First-principles data

formula & symmetry & system & method & remark & result \\
\hline
Zr2CaTeO8 & Cmmm & +3% equibiaxial strain in (001) & r2SCAN & - & lowest Γ-point phonon frequency excluding acoustic modes (imaginary reported as negative) 95.70 cm-1 \\
WLuO4 & P2/c & at p = 5 GPa & PET-OMAD-S (machine-learned potential) & - & lowest Γ-point phonon frequency excluding acoustic modes (imaginary reported as negative) 44.34 cm-1 \\
1T-vanadium diselenide & - & +1.6% biaxial strain parallel to (0001), zero out-of-plane strain & r2SCAN+D3(BJ) & - & lowest Γ-point phonon frequency excluding acoustic modes (imaginary reported as negative) 111.4 cm-1 \\
IrFeSrP2 & I-4m2 & - & PBEsol & - & lowest Γ-point phonon frequency excluding acoustic modes (imaginary reported as negative) 99.84 cm-1 \\
Ru2Ti & Fd-3m & lattice fixed to that of TiCo2 & SevenNet-0 (machine-learned potential) & - & lowest Γ-point phonon frequency excluding acoustic modes (imaginary reported as negative) -117.1 cm-1 \\
W2RuNi & I4/mmm & - & SevenNet-l3i5 (machine-learned potential) & - & lowest Γ-point phonon frequency excluding acoustic modes (imaginary reported as negative) 57.14 cm-1 \\
zinc-blende CdSe & F-43m & -1% biaxial strain in the (110) plane & LDA & - & lowest Γ-point phonon frequency excluding acoustic modes (imaginary reported as negative) 179.2 cm-1 \\
GaIn3Se3S & R3m & at p = 3 GPa & r2SCAN+D3(BJ) & - & lowest Γ-point phonon frequency excluding acoustic modes (imaginary reported as negative) 27.58 cm-1 \\
hexagonal lithium zinc antimonide & P6_3mc & - & PBEsol & - & lowest Γ-point phonon frequency excluding acoustic modes (imaginary reported as negative) 61.46 cm-1; mean κ_lat (T = 300 K) 2.463 W/(m K); phonon thermal conductivity perpendicular to the c-axis at 300 K 2.189 W/(m K); c-axis lattice thermal conductivity at 300 K 3.012 W/(m K); average κ_L at 300 K (isotopically pure) 2.479 W/(m K) \\
Zn4BeSe2Te3 & Cm & - & PBE0 & - & lowest Γ-point phonon frequency excluding acoustic modes (imaginary reported as negative) 49.33 cm-1 \\
CaCu2GeS2Te2 & Fmm2 & - & SevenNet-l3i5 (machine-learned potential) & - & lowest Γ-point phonon frequency excluding acoustic modes (imaginary reported as negative) 36.27 cm-1 \\
AlZnY2 & P4/mmm & - & HSE12s & - & lowest Γ-point phonon frequency excluding acoustic modes (imaginary reported as negative) 117.2 cm-1 \\
Pb4CGe3 & P-4m2 & +1.5% equibiaxial strain in (001) & MACE-MPA-0 (machine-learned potential) & - & lowest Γ-point phonon frequency excluding acoustic modes (imaginary reported as negative) 31.41 cm-1 \\
Ag2Zn2CaBa & P-3m1 & - & PET-OMAD-S (machine-learned potential) & - & lowest Γ-point phonon frequency excluding acoustic modes (imaginary reported as negative) 58.33 cm-1 \\
Cu3Ag2Ta & P4mm & at p = 4 GPa & EAM (force field) & doubtful: it relaxed to a cell whose proportions differ from the given one's by over 8% & lowest Γ-point phonon frequency excluding acoustic modes (imaginary reported as negative) 62.87 cm-1 \\
AlInGa2S4Se2 & P1 & +1.6% uniaxial strain along [010] & PBEsol & - & lowest Γ-point phonon frequency excluding acoustic modes (imaginary reported as negative) 38.66 cm-1 \\
GaCoMn2 & P4mm & lattice fixed to that of Mn2CoAl & MACE-MPA-0 (machine-learned potential) & - & lowest Γ-point phonon frequency excluding acoustic modes (imaginary reported as negative) 152.8 cm-1 \\
AlBiO3 & P4mm & - & PBEsol & - & lowest Γ-point phonon frequency excluding acoustic modes (imaginary reported as negative) 31.64 cm-1 \\
FeNbP & F-43m & - & PET-OMat-S+D3(BJ) (machine-learned potential) & - & lowest Γ-point phonon frequency excluding acoustic modes (imaginary reported as negative) 302.9 cm-1; mean κ_lat (T = 300 K) 35.07 W/(m K); average κ_L at 300 K (isotopically pure) 35.47 W/(m K) \\
HgCd2SeTe2 & Imm2 & - & PET-OMAD-S (machine-learned potential) & - & lowest Γ-point phonon frequency excluding acoustic modes (imaginary reported as negative) 24.76 cm-1; mean κ_lat (T = 300 K) 1.187 W/(m K); average κ_L at 300 K (isotopically pure) 1.192 W/(m K) \\
Li3Au & Pm-3m & - & r2SCAN & - & lowest Γ-point phonon frequency excluding acoustic modes (imaginary reported as negative) 187.8 cm-1 \\
InPd & P6_3/mmc & - & WC & - & lowest Γ-point phonon frequency excluding acoustic modes (imaginary reported as negative) 125.8 cm-1 \\
In4CaSrO8 & F-43m & - & PBEsol & - & lowest Γ-point phonon frequency excluding acoustic modes (imaginary reported as negative) 91.25 cm-1; average high-frequency dielectric constant 4.123; n_∞ (orientational average) 2.031; birefringence (n_e − n_o) 0.000 \\
Cs2TeI4 & I4/mmm & - & PBEsol & - & lowest Γ-point phonon frequency excluding acoustic modes (imaginary reported as negative) 13.42 cm-1; average high-frequency dielectric constant 4.052; n_∞ (orientational average) 2.013 \\
Al3In2As2Sb3 & Imm2 & lattice fixed to that of In2Ga3As2Sb3 & PBEsol & - & lowest Γ-point phonon frequency excluding acoustic modes (imaginary reported as negative) 36.07 cm-1 \\
MgCd2Zn3O6 & P3m1 & - & PET-MAD-S 1.6 (machine-learned potential) & - & lowest Γ-point phonon frequency excluding acoustic modes (imaginary reported as negative) 30.89 cm-1; mean κ_lat (T = 300 K) 11.57 W/(m K); phonon thermal conductivity perpendicular to the c-axis at 300 K 14.89 W/(m K); c-axis lattice thermal conductivity at 300 K 4.919 W/(m K); average κ_L at 300 K (isotopically pure) 12.24 W/(m K) \\
Cu5Ag2 & I4/mmm & - & PBEsol & - & lowest Γ-point phonon frequency excluding acoustic modes (imaginary reported as negative) 73.75 cm-1 \\
SnPdAu & P4/nmm & - & PBEsol & - & lowest Γ-point phonon frequency excluding acoustic modes (imaginary reported as negative) 51.60 cm-1; phonon-limited basal-plane resistivity at 300 K 13.57 μΩ·cm; phonon resistivity ρ_ph parallel to c at T = 300 K 10.89 μΩ·cm; electron-phonon mass enhancement parameter λ 0.427; electron mean free path λ (300 K) 8.808 nm \\
MoNb2O8 & P1 & - & r2SCAN & - & lowest Γ-point phonon frequency excluding acoustic modes (imaginary reported as negative) 60.89 cm-1; average high-frequency dielectric constant 4.872; n_∞ (orientational average) 2.207 \\
SnAuCa2 & P4/mmm & - & PET-OMAD-S (machine-learned potential) & - & lowest Γ-point phonon frequency excluding acoustic modes (imaginary reported as negative) 64.47 cm-1 \\
GaCu2Rh & P4/mmm & +1% axial strain in the [110] direction & r2SCAN & - & lowest Γ-point phonon frequency excluding acoustic modes (imaginary reported as negative) 144.5 cm-1 \\
AsF3 & Pna21 & - & HSE06+D3(BJ) & - & lowest Γ-point phonon frequency excluding acoustic modes (imaginary reported as negative) 12.77 cm-1 \\